DFT results

| compound | symmetry | case | theory | result |
|---|---|---|---|---|
| TiNbGaGe<sub>3</sub> | C2, monoclinic | (11-1) facet | r2SCAN | specific surface energy 1.5 J/m² |
| Ni<sub>6</sub>P<sub>2</sub>S | P-62m, hexagonal | - | r²SCAN+rVV10 | volume 11 Å³/atom |
| Cu<sub>4</sub>Ti<sub>3</sub>O<sub>8</sub> | R-3m, rhombohedral | - | HSE06 | volume 12 Å³/atom |
| Sc<sub>2</sub>TiO<sub>5</sub> | C2/c, monoclinic | - | r2SCAN | volume 11 Å³/atom |
| Sr<sub>2</sub>Ca<sub>2</sub>Be<sub>3</sub>(SO<sub>4</sub>)F<sub>12</sub> | P1, triclinic | - | r²SCAN+rVV10 | magnetic moment per atom 0.0 μB/atom |
| MgNiIn | F-43m, cubic | (110) facet, spin polarisation off | r2SCAN | workfunction 4.0 eV |
| Bi2Mg8O11 | C2 | - | r²SCAN+U | volume 11 Å³/atom |
| BiAl3Te6 | P-31m | - | r²SCAN+rVV10 | B<sub>0</sub> 29 GPa |
| KIr4Zn2As2 | P4/mmm | - | r2SCAN | B<sub>0</sub> 76 GPa |
| TlCu<sub>2</sub>VO<sub>5</sub> | P4mm, tetragonal | - | r²SCAN+U+rVV10 | B<sub>0</sub> 53 GPa |
| LaAl3Te6 | P4/ncc | - | HSE06 | theoretical energy band gap 1.9 eV |
| Re<sub>7</sub>CN<sub>2</sub> | P6<sub>3</sub>/mmc, hexagonal | - | r2SCAN | D<sub>calc</sub> 18.97 g cm⁻³; energy above the convex hull of competing phases 77 meV atom⁻¹; E<sub>coh</sub> 7.02 eV atom⁻¹ |